Calculated properties

## reaction Ti(C6H6)2(g) + SiH3CH3(g) → TiSi(s) + 19/9 C6H6(g) + 2 H2(g) + 1/3 CH4(g)
optB88-vdW//rev-vdW-DF2 results
remark: this method missed its lab check, putting depositions too far uphill
ΔE_elec of reaction: -1.09 eV
ΔG at 200 °C with each gas at 1 bar: -2.51 eV
ΔG at 300 °C with each gas at 1 bar: -2.78 eV
ΔG at 400 °C with each gas at 1 bar: -3.05 eV

## near-interface H interstitial in HfSiO4/Si(001), 0.1 Å into the Si from interface 1, the upper (001) face of Si against HfSiO4, bonded to 1 O at charge +1, bonded to 1 Si at charge -1, Fermi level at the VBM of Si, against H2 molecules
r²SCAN results
remark: one site in one model; its rebonding leaves an atom further out short of a bond; not checked against measurements
ΔEf, charge state 0: 1.26 eV

## baddeleyite-type hafnium dioxide, (Cu_i–Ba_Hf) defect complex, charge +1, spin 1, about C1 symmetry, nucleus: O with 1 Cu at 1.90 Å, 2 Hf at 2.02 to 2.14 Å and 1 Ba at 2.44 Å, 1.9 Å from the atom with the most spin
HSE06 results
local p-channel spin population (PAW-sphere projection): 0.072 electrons

## InMe3 adsorbed on bare diamond(100), with symmetric dimers (2×1), coverage 0.99 per nm², reacted: split into InCH3 (on C) and 2 × CH3 (on C), 2 In-C bonds opened
HSE06-D3//r2SCAN+rVV10 results
remark: the same calculation in r2SCAN+rVV10 missed its lab check
reactive adsorption energy E_ads vs. gas-phase adsorbate (more negative = stronger binding): -6.20 eV

## surface reaction Al(CH3CH(CH2)CH3)Cl2(ads) → AlCl2(ads) + CH3CH(CH2)CH3(ads) on RuAl(110), Al/Ru-terminated
harmonic transition-state theory on rev-vdW-DF2 results
remark: this method missed its lab check on barriers
log10 of the forward rate coefficient in s⁻¹ at 200 °C: 7.3
log10 of the forward rate coefficient in s⁻¹ at 300 °C: 8.3
log10 of the forward rate coefficient in s⁻¹ at 400 °C: 9.0
common logarithm of the rate constant of the back reaction in s⁻¹ per site, at 300 °C and unit coverages: 8.5
log10 of the reactive uptake coefficient per gas-surface collision at T = 300 °C: 0.0

## SiHCl2 on CoSi(100), Co/Si-terminated, precovered with EtCp at 1.9 nm⁻², cell cross-section 1.56 nm^2
rev-vdW-DF2 results
remark: this method missed its lab check on clean surfaces; the clean surface's cell may differ in width
ΔΔE_ads vs. clean surface (positive = weaker binding): 0.17 eV

## β-ZrF4(-111), reaction Zr* + 4 F* + 2 H(Me2amd)(g) → Zr vacancy + ZrF2(Me2amd)2(g) + 2 HF(g) (Me2amd = N,N'-dimethylacetamidinate) at a top Zr atom (originally bonded to 6 F), 1.80 nm² cell
HSE06-D3(BJ)//r2SCAN+rVV10 results
remark: r2SCAN+rVV10 missed its lab check on which materials etch
overall reaction energy per removed atom: 3.12 eV

## 4H-silicon carbide, (Cl_C–Al_Si) defect complex, lowest-energy configuration for each charge state
r²SCAN results
remark: not checked against measurements
lowest principal value of the force dipole tensor at defect charge q = +1, Fermi level at the top of the valence band (positive when it dilates the crystal): 12.3 eV
P2 (principal elastic dipole components ordered P1 ≤ P2 ≤ P3, positive = expansive), q = +1, EF = E_VBM: 22.4 eV
highest principal component of the elastic dipole tensor, P_max (charge state +1, Fermi level at the valence band maximum, positive for expansion of the host): 24.8 eV

## a-InGaZnO4 obtained at a quenching rate of 270 K ps⁻¹, O atom (bonded to 3 In and 1 Ga; 3.01 Å from the defect) at an O vacancy with one H 3.6 Å away (charge -1; as H on metal; the missing O was bonded to 2 In and 1 Ga; the metals nearest to the vacant site are Zn at 1.5 Å, In at 1.9 Å, Zn at 2.1 Å, Zn at 2.6 Å and Ga at 3.0 Å)
LAK on r2SCAN geometries results
remark: such values missed their lab check; a learned potential made the glass; metals trap two of the electrons, and in HSE06 such forms are almost never as stable as charge +1; includes a lasting rearrangement of the glass
¹⁷O quadrupolar coupling constant C_Q: 1.97 MHz

## wurtzite aluminum nitride, (Si_Al–C_N) defect complex, charge +1, Cs symmetry, atom: the defect's Si, with 3 N and 1 C as neighbours
r²SCAN results
maximum eigenvalue of the atom's 3×3 on-site Hessian block (all other atoms frozen): 33.3 eV/Å²
middle eigenvalue of the on-site force-constant matrix with all other atoms held fixed: 29.7 eV/Å²
minimum principal value of the onsite force-constant tensor Φii (all other atoms clamped): 26.4 eV/Å²

## NiSi [Pnma], C-H pair (C off-centre on a vacant Ni site and interstitial H), MnP type structure, 96-site supercell, 3.95 Å apart, sharing no host neighbours, C beside 4 Si and 1 Ni, H beside 3 Ni and 1 Si
RPBE on rescaled r2SCAN geometries results
remark: not checked against measurements; may include binding to the vacancy beside C; the interaction reaches far, so further shells and periodic images may matter
pair binding energy (positive when binding is favorable): 0.113 eV

## B-doped GaAs (F-43m, 6.9×10²⁰ cm⁻³, 3.12% of Ga sites substituted), without spin-orbit coupling, periodic arrangement of neutral dopant atoms, undoped bulk r2SCAN cell dimensions
TASK on r2SCAN geometries results
remark: not checked against measurements
computed band gap Eg of the undoped host: 1.550 eV
computed doped-supercell band gap (filled to empty bands, sampled k-points): 1.393 eV

## reaction Rh(CH2CHCHCH2)(Cp)* → Rh(CH2CHCHCH2)* + (Cp)* on Rh(211) precovered with 7.9 NH per nm², cell cross-section 1.78 nm^2
r2SCAN+rVV10//rev-vdW-DF2 results
remark: the same calculation in rev-vdW-DF2 missed its lab check on clean surfaces' barriers; the slab's lower magnetic state isn't used
activation barrier relative to the adsorbed reactant: 0.10 eV
ETS relative to the gas-phase reactant: -1.09 eV

## ZrO2:(Mg,Mo) in the polar Pca2₁ phase, on 3.12% and 3.12% of cation sites respectively, zero stress, one Zr30MgMoO64 SQS supercell, coherent switching path through the t-phase
LDA results
remark: the same calculation in r2SCAN+rVV10 missed its lab check; real films switch at far lower fields
forward intrinsic coercive field (maximum-slope estimate from the switching path): 9.0 MV/cm
intrinsic coercive field from the maximum slope of the switching path, backward: 8.7 MV/cm

## NbSi2 [P6222], Li migration by the vacancy mechanism, on Si's site, paired with a vacancy of Si
PBEsol on r2SCAN geometries results
remark: not checked against measurements
solute–vacancy binding enthalpy at 0 K (positive when the pair is bound): 0.04 eV

## a-InGaO (In:Ga = 2:1), O atom (bonded to 3 In and 1 Ga; to 2 In and 1 Ga without the defect; 3.09 Å from the defect) at an O vacancy holding one H (charge +1; as H on metal; the missing O was bonded to 1 In and 2 Ga; nearest metals In at 1.6 Å, Ga at 1.9 Å, Ga at 3.2 Å, In at 3.2 Å and Ga at 3.3 Å)
r²SCAN results
remark: such values missed their lab check; a learned potential made the glass; includes a lasting rearrangement of the glass
¹⁷O quadrupolar coupling constant C_Q: 2.61 MHz
quadrupolar asymmetry: 0.73

## reaction Al(N(CH3)2)(iPr-amd)* → Al(N(CH3)2)* + iPr-amd* on Al-terminated Ni2Al3(10-11), iPr-amd: N,N'-diisopropylacetamidinate
r2SCAN+rVV10//rev-vdW-DF2 results
remark: this method puts whole depositions too far uphill
reaction energy with each species adsorbed separately: -0.23 eV

## monoclinic zirconium oxide [No. 14], (H_i–Cl_O) defect complex, charge -1, spin 1/2, on the O site with 3 Zr at a mean 2.09 Å, about C1 symmetry, nucleus: Zr with 6 O at 2.12 to 2.30 Å and 1 Cl at 2.47 Å, with the most spin
DD-PBE0 on HSE06 geometries results
remark: not checked against measurements
quadrupole interaction constant eQV_zz/h for zirconium-91: -27.0 MHz

## RuSi [Pm-3m], in biaxial tension in (111), equal strains in the plane, free along its normal
r²SCAN results
remark: past the first instability in r2SCAN
change in volume when biaxially strained by 18%: 28.5 %
change in volume when biaxially strained by 20%: 32.4 %
change in volume when biaxially strained by 22%: 36.5 %
change in volume when biaxially strained by 24%: 40.7 %
change in volume when biaxially strained by 26%: 45.0 %

## hafnon (hafnium orthosilicate), (B_Si–B_Si) defect complex, charge -1, spin 1/2, about C1 symmetry, nucleus: Si with 4 O at 1.62 to 1.63 Å, 3.21 Å from the atom with the most spin
PBEsol on HSE06 geometries results
remark: this charge is never the stable one
net spin within the atom's Voronoi cell: -0.001 electrons

## zinc-blende GaAs [F-43m], Sr on Ga's site, charge -1, Sr relaxed off the site
r2SCAN + T-matrix results
remark: not checked against measurements; the defect's scattering is probably a little low; a charged defect's resonance can depend on the cell's size; rough, as an atom is too loosely held to be harmonic
lowest resonance frequency of phonon scattering from scattering phase shifts, sharp and broad resonances alike: 1.0 THz

## gaseous SiMe3(CF3), name: trimethyl(trifluoromethyl)silane
binary-encounter-Bethe (BEB) theory on G0W0 levels//ωB97X-D3(BJ) results
remark: this method missed its lab check
peak electron-impact total ionization cross section (TICS): 17.0 Å²

## Ge(111), with one Cl on each top Ge atom, after adsorbing 14.4 O per nm², removal of one surface atom as GeCl2(g), 1.25 nm² cell
HSE06//r2SCAN+rVV10 results
remark: not checked against measurements; a rebuilt layer, which a real surface needn't reach; an upper bound
removal energy at the easiest site found, with any ligands taken from the surface: 1.27 eV

## a single Hf adatom on monolayer WS2
transition-state theory on HSE06//r2SCAN+rVV10 with r2SCAN+rVV10's prefactor results
remark: the same calculation in r2SCAN+rVV10 missed its lab check on barriers; the adatom is metastable, as it's lower once it enters or rearranges the surface; functionals disagree on its spin
k_hop per path along the easiest direction (T = 25 °C): 0.31 s⁻¹
k_hop per path along the easiest direction (T = 100 °C): 120 s⁻¹
k_hop per path along the easiest direction (T = 250 °C): 110000 s⁻¹
k_hop per path along the easiest direction (T = 400 °C): 4.9e+06 s⁻¹

## gas-phase ion-pair formation e⁻ + P(NH2)(OtBu)2 → P(NH2)(OtBu)⁺ + OtBu⁻ + e⁻
r2SCAN-D4//ωB97X-D3(BJ) results
remark: not checked against measurements
Eth (thermochemical, 0 K): 7.81 eV

## cubic yttrium(III) oxide [No. 206], (Si_Y–Ca_Y) defect complex, charge -1, spin 1/2, on the Y site with 6 O at a mean 2.28 Å and the Y site with 6 O at a mean 2.28 Å, about C1 symmetry, nucleus: Y with 6 O at 2.20 to 2.66 Å, with the most spin
HSE06 results
remark: hardly checked against measurements for such a metal; this charge is never the stable one; the orbital term is left out, and may be large; the isotropic part lacks core polarization
⁸⁹Y hyperfine A-tensor eigenvalue of smallest magnitude: -72.9 MHz
intermediate-magnitude principal value of the ⁸⁹Y hyperfine tensor: -74.0 MHz
⁸⁹Y principal hyperfine coupling constant (largest in magnitude): -85.9 MHz

## polar orthorhombic (Pca21) ZrO2 with Er on 6.25% of the cation sites and compensating vacancies on 1.56% of the O sites, (111) film, -2% biaxial strain, Zr30Er2O63 SQS cell, homogeneous polarization switching via the tetragonal phase
LDA results
remark: the same calculation in r2SCAN+rVV10 missed its lab check; real films switch at far lower fields
forward intrinsic coercive field (maximum-slope estimate from the switching path): 10.6 MV/cm
intrinsic coercive field from the maximum slope of the switching path, backward: 8.8 MV/cm

## F-43m BP with [Mg_B] = 2.7×10²¹ cm⁻³ (6.25% of B sites), without spin-orbit coupling, periodic arrangement of neutral dopant atoms, undoped bulk r2SCAN cell dimensions
r²SCAN results
remark: not checked against measurements; one dopant per cell can't show mixed charge states
free-hole-to-acceptor ratio p/NA: 1

## amorphous In-Zn oxide (In:Zn = 5:1), O atom (bonded to 4 In; 3.50 Å from the defect) at interstitial H (charge +1; as a hydroxyl; nearest metals In at 2.6 Å, In at 2.7 Å, In at 2.7 Å, In at 2.8 Å and In at 2.8 Å)
HSE06 on r2SCAN geometries results
remark: such values missed their lab check; a learned potential made the glass
¹⁷O quadrupolar coupling constant C_Q: -2.58 MHz

## LiNbO3-type lithium tantalate, Ga_Ta
DD-RSH-CAM results
transition level ε(3+/2+) measured from the VBM: 2.10 eV
transition level ε(3+/2+) measured down from the CBM: 4.44 eV
transition level ε(2+/2-) measured from the VBM: 2.35 eV
transition level ε(2+/2-) measured down from the CBM: 4.19 eV

## a-InZnO (In:Zn = 1:3), Zn atom (with a share of the trapped electrons; neighbours O at 2.01, 2.02 and 2.04 Å; nearest metal Zn at 2.45 Å; 3.51 Å from the defect) at interstitial H (charge -1; as a hydroxyl; nearest metals Zn at 2.5 Å, Zn at 2.6 Å, Zn at 2.7 Å, Zn at 2.7 Å and Zn at 2.8 Å)
HSE06 on r2SCAN geometries results
remark: such values missed their lab check; a learned potential made the glass; it may ionize in a larger cell; metals trap two of the electrons, and in HSE06 such forms are almost never as stable as charge +1; includes a lasting rearrangement of the glass
⁶⁷Zn quadrupolar coupling constant C_Q: 19.0 MHz
quadrupolar asymmetry: 0.59

## clean TiN(100) surface, C atom (in C5H5; bonded to H and 2 C, and to Ti of the surface; one of 2 alike) of reacted NiCp2 (split into C5H5Ni (on N) and C5H5 (on Ti)), at a coverage of 0.86/nm²
r2SCAN+rVV10 results
remark: other products may be lower
C–H bond length: 1.08 Å
smallest bond length d(C–C): 1.41 Å
longest C-C bond distance: 1.43 Å
C–Ti bond length to the surface: 2.59 Å
z − z(top heavy atom of the adsorbate-free surface): 2.5 Å